Formula	Case	Theory	Remark	Result
Ga vacancy with added H near the interface of amorphous HfO$_2$ on amorphous InGaZnO$_4$	distance from interface 1 into the amorphous InGaZnO$_4$: 1.0 Å	HSE	one site in one model; includes a wider rearrangement of the stack; an unsure charge correction; a broken-symmetry spin state; its depth differs with its charge; this method missed its lab check	(+4/+1) charge transition level above the a-InGaZnO$_4$ VBM 1.31 eV
C on O's site with added F near the interface of amorphous Al2O3 on amorphous InGaZnO4	1.2 Å into the amorphous InGaZnO4 from interface 1	TASK	one site in one model; a metastable level in HSE06; the glass itself may hold the carrier; the defect moves or rebonds away from this site; includes a wider rearrangement of the stack; its depth differs with its charge; the same calculation in HSE06 missed its lab check	(+1/0) charge transition level above the a-InGaZnO$_4$ VBM 1.69 eV
(N_O + H) near the a-SiO$_2$/a-InGaZnO$_4$ interface (model 2)	distance from interface 2 into the amorphous InGaZnO$_4$: 3.5 Å	HISS	one site in one model; a metastable level in HSE06; the passivant doesn't stay bonded at the defect; the same calculation in HSE06 missed its lab check	(+1/0) charge transition level above the a-InGaZnO$_4$ VBM 1.45 eV